Computed values

compound & space group & theory & result \\
\hline
BiTaW2O10 & Amm2 & r2SCAN shifted to the HSE06 gap & refractive index for 589 nm light polarised parallel to the a-axis 2.63; refractive index along the b axis at 589 nm 2.57; refractive index for 589 nm light polarised parallel to the c-axis 2.34 \\
trigonal BaLaRh$_{2}$Sb$_{2}$ & P$\bar{3}$m1, no. 164 & r2SCAN+rVV10 & minimum Rh–Sb interatomic distance 2.60 Å; minimum La–Rh interatomic distance 3.29 Å; minimum Ba–Sb interatomic distance 3.55 Å \\
monoclinic BaLa$_{2}$F$_{8}$ & C2/m, no. 12 & r2SCAN with spin–orbit coupling & energy separation of the spin-split valence bands 0.00 meV; coefficient α of the SOC-induced valence-band spin splitting 0.00 eV Å; spin splitting of the conduction band 0.00 meV; spin-splitting strength α in the conduction band 0.00 eV Å \\
orthorhombic Sc$_{2}$PtCu$_{2}$ & Immm, no. 71 & r²SCAN & imaginary part of the interband dielectric function at 0.5 eV 47; imaginary part of the interband dielectric function at 0.75 eV 36; imaginary part of the interband dielectric function at 1 eV 25; imaginary part of the interband dielectric function at 1.25 eV 27; imaginary part of the interband dielectric function at 1.5 eV 24; imaginary part of the interband dielectric function at 2 eV 15 \\
orthorhombic ZrAlSi & Cmcm, no. 63 & r²SCAN & ρλ along the worst axis 18.2 ×10⁻¹⁶ Ω m² \\
tetragonal K$_{3}$TlCl$_{4}$ & I4/mmm, no. 139 & r2SCAN shifted to the HSE06 gap with spin–orbit coupling & n(0) 1.72; electronic part of the relative permittivity (ε$_{el}$) 2.96; n(589 nm) 1.76; optical birefringence (λ → ∞) 0.033; birefringence at a wavelength of 589 nm 0.047; Abbe number (ν$_{d}$) 21 \\
Co2Sn3 & R-3c & r²SCAN & E$_{f}$ 0.15 eV per atom \\
tetragonal AgZn$_{2}$GaSe$_{4}$ & I$\bar{4}$2m, no. 121 & r²SCAN & electron DOS effective mass 0.12 mₑ; effective density of states in the conduction band at room temperature 1e+18 cm⁻³; energy separation to the next conduction band 1.76 eV; effective mass of a hole (m*$_{h}$) 0.81 mₑ; hole DOS mass m$_{dh}$ 1.2 mₑ; effective DOS N$_{v}$ (T = 300 K) 3.5e+19 cm⁻³ \\
triclinic NaCuPd$_{2}$F$_{8}$ & P$\bar{1}$, no. 2 & r²SCAN & V/N 13.0 Å³/atom \\
Cr3B7O13I & F-43c & r2SCAN+U & Cr-site V$_{zz}$ -5.43 ×10²¹ V/m²; Cr quadrupolar asymmetry parameter η$_{Q}$ 0.00; Cr quadrupolar coupling magnitude 19.7 MHz; highest Cr NQR frequency 9.84 MHz; I-site V$_{zz}$ -0.80 ×10²¹ V/m²; I quadrupolar asymmetry parameter η$_{Q}$ 0.00 \\
triclinic KNa$_{2}$P$_{3}$O$_{9}$ & P$\bar{1}$, no. 2 & r²SCAN & elastic modulus c$_{44}$ 12.7 GPa; elastic modulus c$_{55}$ 16.8 GPa; elastic modulus c$_{66}$ 22.6 GPa; elastic modulus c$_{14}$ 2.7 GPa; elastic modulus c$_{15}$ 4.9 GPa; elastic modulus c$_{16}$ -3.1 GPa \\
monoclinic Y$_{2}$Mn$_{3}$Sb$_{3}$O$_{14}$ & C2/m, no. 12 & r2SCAN+U & V/N 12.0 Å³/atom \\